DFT results

Within ωB97M-V/SMD//B3LYP-D4 with no outer waters, [VOF2(OH)(H2O)]- (solvent: water) (distorted trigonal bipyramidal, doublet) is found to have an IAO charge on V of 1.48 e, a mean IAO partial charge on the F ligands of -0.67 e, a q_IAO(H2O ligand) of 0.15 e, a hydroxide ligand IAO charge of -0.57 e, an IAO charge q(O) of the oxo group of -0.71 e and a maximum hydrogen IAO charge of 0.434 e.

[VO2Cl2(OH)]2- in aqueous media (singlet trigonal-bipyramidal complex) was studied in ωB97M-V/SMD//B3LYP-D4 with no outer waters, where its IAO charge on V equals 1.31 e, its mean IAO partial charge on the Cl ligands equals -0.67 e, its hydroxide ligand IAO charge equals -0.59 e, its mean intrinsic atomic orbital (IAO) charge per oxo group equals -0.69 e and its maximum hydrogen IAO charge equals 0.373 e.